Computed values

SCAN run on Nb₂YLaO₈ (P2, #3) (remark: doubtful: it includes the strain energy of another functional's geometry) finished: mixing energy relative to YNbO₄ and LaNbO₄ in the P2/c structure = 12.83 meV/atom